compound & space group & case & method & remark & result \\
\hline
zinc blende ZnS & - & V_{S}–V_{S} complex, lowest-energy structure taken separately for each charge & HSEsol & not checked against measurements & relaxation volume for q = +2, EF at the VBM 4.0 Å3; relaxation volume in charge state +2 with the Fermi level at the conduction band minimum 22.7 Å3; biaxial strain coefficient of the defect formation energy ((001) plane, tensile positive), lowest value over all orientations, charge state +2, Fermi energy at the valence-band edge -55 meV/%; max. slope of formation energy vs. (001) biaxial tensile strain across orientational variants of the defect, q = +2, EF = VBM 10 meV/%; strain derivative of the defect formation energy for uniaxial stress along [110] (tensile strain positive), charge state +2, EF at the VBM, minimum over defect orientations -28 meV/%; max ∂E_form/∂ε for [110] uniaxial stress, tension positive, maximum taken over orientations, charge state q = +2, εF = VBM 37 meV/% \\
α-cristobalite SiO2(101) with 4.9 single Si-OH groups per nm² & - & reaction O-Mo(NtBu)2(NMe2)* → O-Mo(NtBu)(NMe2)(NH)* + Me2C=CH2 (alkene elimination; following O-H* + Mo(NtBu)2(NMe2)2 → O-Mo(NtBu)2(NMe2)* + HNMe2; the grafted Mo is bonded to one O of the surface), cell cross-section 1.63 nm² parallel to the surface & RPBE//r2SCAN+rVV10 & not checked against measurements & overall reaction energy, products separated 1.71 eV; reaction energy to separated products at the most favourable site found 0.39 eV; pre-desorption reaction energy (to adsorbed products) 1.96 eV; desorption energy of the gaseous product -0.25 eV \\
gas-phase bond fission of MoCl2Br2 yielding MoClBr2 + Cl & - & - & B2GP-PLYP-D3(BJ)//ωB97X-D3(BJ) & not checked against measurements & BDE(0 K) 3.56 eV \\
amorphous Al2O3 surface with an OH density of 7.2 nm⁻² & - & reaction OH* + HCOOH → O2CH* + H2O, cell footprint 1.11 nm² & r2SCAN+rVV10 & one patch of a glass that a learned potential made; the slab has a lower form & dTS(H–O) of the bond formed in the reaction 0.98 angstrom; dTS(Al–O) of the bond formed in the reaction 2.47 angstrom; dTS(O–H) of the bond cleaved in the reaction 1.85 angstrom; dTS(Al–O) of the bond cleaved in the reaction 1.91 angstrom; lower bound for the imaginary normal-mode frequency of the first-order saddle point 128 cm^-1 \\
4-atom Mo cluster on the β-Si3N4(10-10) surface with NH2 and NH groups at 4.5 and 4.5 per nm², respectively & - & - & r2SCAN+rVV10 & this method missed its lab check; reactions weren't searched for, so a lower one may exist & relative energy of the surface-bond-cleaving geometry versus the lowest-lying intact geometry -0.53 eV \\
amorphous In-Ga-Zn oxide (In:Ga:Zn = 2:1:3) & - & Ga atom (neighbours O at 1.83, 1.88 and 1.88 Å; H at 1.58 Å; nearest metal Zn at 2.89 Å; 1.58 Å from the defect) at an O vacancy holding one H (charge +1; as H on metal; the missing O was bonded to 1 In, 2 Ga and 1 Zn; nearest metals Ga at 1.8 Å, Zn at 2.0 Å, Ga at 2.3 Å, In at 2.6 Å and In at 3.3 Å) & LAK ΔSCF on r2SCAN geometries & not checked against measurements; a learned potential made the glass; without the cell's charged background, about 0.2 eV higher per unit of positive charge & Ga 2p XPS binding energy shift vs. the mean over Ga atoms in the defect-free film 0.07 eV \\
Ir2LaSi2 & P4/nmm & r2SCAN-optimized geometry & r2SCAN + Boltzmann transport with a constant mean free path & this method missed its lab check; so anisotropic that a polycrystal's value can lie far from the mean & low-field Hall coefficient R0 for H ∥ a at T = 295 K 3.51 ×10⁻¹⁰ m³/C; ordinary part of the weak-field Hall coefficient at 295 K for H//c (RH < 0 if electron-like) 0.626 ×10⁻¹⁰ m³/C; ordinary Hall coefficient R0 in the weak-field limit at 295 K, averaged over directions (negative for electron-like carriers) 2.55 ×10⁻¹⁰ m³/C \\
Br⁺ fragment ion production via e⁻ + LuBr2 → LuBr + Br⁺ + 2e⁻ in the gas phase & - & - & r2SCAN-D4//ωB97X-D3(BJ) & not checked against measurements & thermochemical threshold Eth(0 K) 16.07 eV \\
Cl-terminated Si(001)-(2×1) under −3.0% in-plane strain & - & reaction SiH4(g) + Cl* → H* + SiH3Cl(g) (exchange with a surface group; the two bonds swap partners) at a surface Si atom, cell cross-section 2.22 nm² parallel to the surface & ωB97M-V//r2SCAN+rVV10 & not checked against measurements; includes a rearrangement after desorption & desorption energy of the gaseous product -0.17 eV \\
the reaction CCHCHCHCCHC* → CCHCCHCHCC* + H* on Ru(10-11) & - & - & optB88-vdW//rev-vdW-DF2 & not checked against measurements & ΔE of reaction with adsorbates at infinite separation 0.15 eV \\
H-covered 4H-SiC(000-1) & - & neutral S atom on C's site, 0.98 nm² cell & r2SCAN+rVV10 & includes a rearrangement of the surface & mean length of the S atom's bonds to the host (in the third atomic layer) 2.27 Å \\
gas-phase dissociative electron attachment e⁻ + CuCl(vtms) → CuCl⁻ + SiMe3(vinyl) & - & vtms: vinyltrimethylsilane & r2SCAN-D4//ωB97X-D3(BJ) & not checked against measurements & thermochemical threshold Eth(0 K) 0.66 eV \\
Cu2O(100) with 5.6×10¹⁴ cm⁻² bridging OH (copper native oxide model) & - & reaction Mo(CO)6 → Mo(CO)5* + CO, lateral cell area 1.43 nm², under 10 Pa of gas & transition-state theory on optB88-vdW//r2SCAN+rVV10 & r2SCAN+rVV10 missed its lab check on sticking probabilities & Arrhenius activation energy of the surface reaction starting from the adsorbed state at 250 °C 1.01 eV; log10[k(250 °C)/s⁻¹] for the adsorbed precursor state reacting 2.3; base-10 logarithm of the reverse rate coefficient in s⁻¹ at 250 °C 8.7; log10 of the reactive sticking coefficient at 250 °C -10.0 \\
ligand-exchange intermediate for Hf(CH3O)4(g) + AlH3(g) → HfH(CH3O)3(g) + AlH2(CH3O)(g) & - & spin singlet, original and newly formed bonds coexisting & ωB97X-D3(BJ) & - & entropy change from the isolated reactants at 298 K and 1 bar -138.5 J/(mol K); r(Hf–Al) for the extra bond linking the two reactants 3.04 angstrom; order of the additional hafnium-aluminum bond between the two reacting species from Mayer analysis 0.17; net charge of the first reactant fragment from Hirshfeld population analysis 0.14 e \\
SiF3CH3–MoSi2(110) adsorption system (tetragonal substrate, molybdenum/silicon surface termination) & - & - & rev-vdW-DF2 & this method missed its lab check on binding energies & ΔG_ads (harmonic approximation, 200 °C, 10 Pa) 0.76 eV; ΔG_ads (harmonic approximation, 300 °C, 10 Pa) 0.99 eV; ΔG_ads (harmonic approximation, 400 °C, 10 Pa) 1.21 eV \\
Pca2₁ HfO2 with Y on 6.25% and Nb on 6.25% of the cation sites & - & film orientation (001), biaxial strain 0%, alloy model: one Hf28Y2Nb2O64 SQS, domain state: single, tensor axes: 1 = long axis, 3 = P direction from the fluorite reference & r2SCAN+rVV10 & not checked against measurements & elastic stiffness constant C44 94 GPa; elastic stiffness constant C55 94 GPa; elastic stiffness constant C66 135 GPa \\
co-substituted layered hexagonal GaN (no buckling allowed) with Mg at a cation fraction of 4.17% and O at an anion fraction of 4.17% & - & fully relaxed, single Ga46Mg2N46O2 SQS & r2SCAN+rVV10 & - & effective coordination of O atoms 3.1; mean bond length at O sites 1.932 angstrom \\
gas-phase ion-pair dissociation e⁻ + LaI3 → LaI2⁺ + I⁻ + e⁻ & - & - & ωB97M-V//ωB97X-D3(BJ) & not checked against measurements & thermochemical threshold Eth(0 K) 6.87 eV \\
superlattice built from repeated rutile TiO2/SnO2 (100) bilayers & - & 3:1 cation layers per repeat, no external stress & r2SCAN+rVV10 & not checked against measurements & E − [0.75 E(rutile TiO2) + 0.25 E(rutile SnO2)] 47.7 meV per formula unit \\
polar orthorhombic HfO2 (S.G. 29, Pca21), 1.56% O site vacancies, uncompensated & - & Hf32O63 supercell, +2% biaxial strain in the (001) film plane, monodomain, long axis in direction 1 and fluorite-referenced polarization in direction 3 & r2SCAN+rVV10 & not checked against measurements & e33 -2.13 C/m2; e31 -2.66 C/m2; e32 -1.72 C/m2; e15 -0.51 C/m2; e24 0.46 C/m2 \\
reaction TiF4* + AlH3* → AlH3F* + TiF3* on the Al-terminated Al3Ti(110) surface & - & - & optB88-vdW//rev-vdW-DF2 & the same calculation in rev-vdW-DF2 missed its lab check & barrier height from the separately adsorbed reactants 1.06 eV \\
Al3Ir & P63/mmc & (0001) top surface, current in that plane and perpendicular to [11-20], single crystal with fully diffuse surfaces & r2SCAN + a Boltzmann size-effect model & not checked against measurements; its bulk resistivity comes from a calculation that missed its lab check; the lattice has imaginary phonons at 295 K in one or more functionals & film resistivity ρ at t = 5 nm, T = 295 K 69.0 micro-ohm cm; film resistivity ρ at t = 10 nm, T = 295 K 47.2 micro-ohm cm; film resistivity ρ at t = 20 nm, T = 295 K 35.1 micro-ohm cm \\
Pca2₁ HfO2 with Y on 3.12% and Ta on 3.12% of the cation sites & - & σ = 0, Hf30YTaO64 SQS (one configuration), homogeneous P reversal through P4_2/nmc & DFT (LDA) & not checked against measurements & polarization switching barrier 71.9 meV per formula unit; energy of the polarization-reversed state with respect to the starting state, for a fixed dopant arrangement -1.5 meV per formula unit; ½ΔP on switching, c-axis component 56.6 μC/cm2 \\
nickel monosilicide (NiSi) & Pnma & Ni-rich by 0.2 at.% & PBEsol + dilute-defect thermodynamics & the same calculation in r2SCAN missed its lab check on diffusion in compounds; a lower path may exist & apparent activation energy for a-axis diffusion by the Ni vacancy mechanism at 300 °C, vacancy formation plus migration 4.67 eV; Ea = E_f + Em for diffusion along [100] mediated by Ni antisite-vacancy pairs at 300 °C, effective value 2.46 eV; Ea = E_f + Em for diffusion along [100] mediated by Si antisite-vacancy pairs at 300 °C, effective value 8.31 eV \\
substitutional Se on the S site in freestanding 1T-HfS2 monolayer & - & - & r2SCAN+rVV10 & not checked against measurements & formation enthalpy of the neutral defect relative to solid Se and α-S 0.41 eV \\
the reaction (Cp)* → CHCHCHCHCH* on Mo(110) & - & - & r2SCAN+rVV10//rev-vdW-DF2 & the same calculation in rev-vdW-DF2 missed its lab check & energy barrier for the surface reaction from the adsorbed initial state 0.65 eV \\
180° (010) wall between ferroelectric domains of Pca21 orthorhombic HfO2 & - & at -2% equibiaxial strain across the polar axis, tetragonal pattern retained and polar layers in register & DFT (PBEsol) & not checked against measurements & domain wall energy per unit area 472.8 mJ/m²; areal energy barrier for the whole domain wall to move by one step, oxygen not leaving its cation tetrahedron 40.8 mJ/m²; polarisation change across the wall, with oxygen remaining in its cation tetrahedron 120.9 μC/cm2 \\
H-transfer step from adsorbed CH3CNC to the Rh(111) surface, CH3CNC* → CH2CNC* + H* & - & - & rev-vdW-DF2 & not checked against measurements & ΔE of reaction with adsorbates at infinite separation -0.05 eV \\
polar o-Hf0.5Zr0.5O2 with 6.25% of the cations replaced by Si & - & (111)-oriented film at 0% biaxial strain, single Hf15Zr15Si2O64 special quasirandom structure & DFT (PBEsol) & not checked against measurements & a-axis lattice constant 5.268 angstrom; b-axis length 5.022 angstrom; cell parameter c 5.031 angstrom \\
fifth intermediate in the aqueous cleavage of the Si-O bond of Si(OH)F2-OSiH3 (a cluster model of SiO2) by two HF & - & 3 further explicit waters, etchant at 1 mol/L, its parts already together, associative path; at this point: adduct & B3LYP-D4/C-PCM & - & Si-O bond distance (bond to the leaving group) 1.897 angstrom \\
reaction TiCpCl3* → Ti(cyclo[CCHCHCHCH])Cl3* + H* on Al-terminated γ-TiAl(110) & - & - & harmonic transition-state theory on optB88-vdW//rev-vdW-DF2 & the same calculation in rev-vdW-DF2 missed its lab check on barriers & 200 °C forward rate constant, log10(k/s⁻¹) 1.7; 300 °C forward rate constant, log10(k/s⁻¹) 3.5; 400 °C forward rate constant, log10(k/s⁻¹) 4.9; log₁₀(k_−1/s⁻¹), reverse step, per site with θ = 1 for each reacting adsorbate, T = 300 °C -2.7; base-10 logarithm of the reactive sticking coefficient at 300 °C -4.2 \\
the gas-phase ion-pair formation e⁻ + PEt2 → PEt⁻ + C2H5⁺ + e⁻ & - & - & B2GP-PLYP-D3(BJ)//ωB97X-D3(BJ) & not checked against measurements & thermochemical threshold Eth(0 K) 10.14 eV \\